When the polar Pca2₁ phase of ZrO₂ with 6.25 cat.% Ti ((001)-oriented film at -3% biaxial strain, single Zr₃₀Ti₂O₆₄ special quasirandom structure) is calculated with r²SCAN (remark: not checked against measurements), the lattice constant a is 5.129 angstrom, the unit-cell edge b is 4.901 angstrom and the lattice constant c is 5.178 angstrom.
We ran r²SCAN on an O atom (bonded to 2 In, 1 Ga and 1 Zn; 2.98 Å from the defect) at an O vacancy holding two H (charge 0; as two H on metals; the missing O was bonded to 2 In and 2 Zn; nearest metals In at 2.0 Å, Zn at 2.2 Å, In at 2.3 Å, Zn at 2.5 Å and Zn at 3.5 Å) in low-density a-InGaZnO₄ (ρ = 5.53 g/cm³) (remark: such values missed their lab check; a learned potential made the glass) and found that its ¹⁷O quadrupolar coupling constant C_Q is -2.47 MHz and its η_Q is 0.54.
When Mo(CO)6 adsorbed on a full inhibitor layer of trimethylamine (bound by NMe3 → C3H8N* + ½ H2; 3.4 per nm²) on clean W(110) (1.48 nm² periodic slab model) is calculated with optB88-vdW//r2SCAN+rVV10 (remark: not checked against measurements), the adsorption energy of the intact molecule, negative when bound is -0.58 eV.
We ran HSE06-D3(BJ)//r2SCAN+rVV10 on the reaction HfCl4 → HfCl3* + Cl* at a full inhibitor layer of (dimethylamino)trimethylsilane (bound by SiMe3(NMe2) + H* → SiC3H9* + C2H7N; 2.8 per nm²), less one molecule per cell, on Cu2O(100) with 5.6 bridging OH per nm² (a model of copper's native oxide) (1.43 nm² cell) (remark: not checked against measurements; from a constrained structure, not a true saddle) and found that its saddle-point energy relative to the isolated reactants is -1.38 eV, its activation energy from the adsorbed state is 0.33 eV and its transition-state destabilization by the inhibitor (positive if raised), inhibited minus uninhibited surface at their respective best sites is -0.10 eV.
We ran r2SCAN+rVV10 on the reaction SiH4(g) → SiH3* + H* (dissociative adsorption; SiH3 goes to the Sb atom and H to the Si atom) at the two atoms of one dimer (bare Si and bare Sb) on clean Si(001)-(2×1) (2.36 nm² simulation cell) (remark: other bonds change too; the saddle covers only part of the step) and found that its TS distance between the Si and Sb atoms that become bonded is 3.43 angstrom, its TS distance between the H and Si atoms that become bonded is 1.55 angstrom, its transition-state interatomic distance of the Si–H bond broken in the reaction is 2.10 angstrom and its lower limit of the transition-state imaginary frequency is 466 cm-1.
When a Cl atom (in ClMoO2; bonded to Mo) of the adsorbed product of the step MoO2Cl2 → MoO2Cl* + Cl* on bare Pt(111) (coverage 0.94 per nm²) is calculated with r2SCAN+rVV10 (remark: the program warned about the relaxation's electronic state; the product may have lower forms), the chlorine–molybdenum bond length is 2.26 angstrom and the height h above the top non-H atom of the adsorbate-free slab is 3.4 angstrom.
When the initial uptake of HfCl4 after the inhibitor trimethoxy(propyl)silane (100 Pa; a layer with a one-molecule gap in each cell wherever it stays) on model native CuO_x surface (Cu₂O(100), 5.6 bridge-bonded OH per nm²) relative to an amorphous SiO₂ surface (4.1 OH per nm²) (precursor partial pressure 10 Pa) is calculated with transition-state theory on rev-vdW-DF2//r2SCAN+rVV10 (no better than guessing on published processes) (remark: this method missed its lab check on sticking probabilities; first steps on ideal surfaces, not a film's selectivity; one patch of a glass that a learned potential made; the slab has a lower form; this approach missed its lab check on selectivity), the log10 of the uptake rate on oxidised Cu over that on SiO₂ at 150 °C is 0.0, the log10 of the uptake rate on oxidised Cu over that on SiO₂ at 250 °C is 0.3 and the log10 of the uptake rate on oxidised Cu over that on SiO₂ at 350 °C is 0.7.
We ran scalar-relativistic r2SCAN on an isolated pair of neutral O and Ba atoms (lowest electronic state found) and found that its highest occupied one-electron energy level at an internuclear separation of 0.5 Å is -3.00 eV, its highest occupied one-electron energy level at an internuclear separation of 0.6 Å is -3.56 eV, its highest occupied one-electron energy level at an internuclear separation of 0.7 Å is -3.43 eV, its highest occupied one-electron energy level at an internuclear separation of 0.8 Å is -3.16 eV, its highest occupied one-electron energy level at an internuclear separation of 0.9 Å is -2.83 eV and its highest occupied one-electron energy level at an internuclear separation of 1 Å is -2.84 eV.